1. 2H-molybdenum(IV) telluride (space group P6$_{3}$/mmc, no. 194), B substituting for Mo (B$_{\mathrm{Mo}}$): HSE06 hybrid DFT (remark: this charge state isn't settled) distance from the B atom to its nearest neighbour, Te (charge 0) 2.23 Å, displacement of the B atom from the lattice site (charge 0) 0.97 Å, distance from the B atom to its nearest neighbour, Te (charge -1) 2.23 Å, displacement of the B atom from the lattice site (charge -1) 0.95 Å, distance from the B atom to its nearest neighbour, Te (charge -2) 2.22 Å, displacement of the B atom from the lattice site (charge -2) 0.89 Å